Calculated properties

1. Nb8Sr7BaO24 (space group Pm-3m): r2SCAN nearest neighbours (Nb–O) 2.02 Å, nearest neighbours (Sr–O) 2.83 Å, nearest neighbours (Ba–O) 2.89 Å
2. PdNiSrGe2 (space group I-4m2): r2SCAN nearest neighbours (Ni–Ge) 2.45 Å, nearest neighbours (Pd–Ge) 2.45 Å, nearest neighbours (Sr–Ge) 3.33 Å
3. Ba8Pd2In3 (space group C2/m): r2SCAN nearest neighbours (In–In) 3.07 Å, nearest neighbours (Ba–Pd) 3.14 Å, nearest neighbours (Ba–In) 3.47 Å
4. Sc2MgF8 (space group C2/m): r2SCAN nearest neighbours (Mg–F) 1.90 Å, nearest neighbours (Sc–F) 1.95 Å